Simulation summary

GeSb2Se4, 2D sheet, two layers, parallel, Se over a deeper Se by r2SCAN+rVV10 (remark: doubtful: the k-mesh, or the interpolation on it, may be too coarse) => work function φ 5.7 eV
cobalt(II) selenide, 2D sheet, two layers, turned 180°, Se over Se by HSE06 => work function φ 4.6 eV
InSb2Se, 2D sheet, two layers, parallel, Sb over Sb by HSE06+D3(BJ) (remark: doubtful) => work function φ 5.3 eV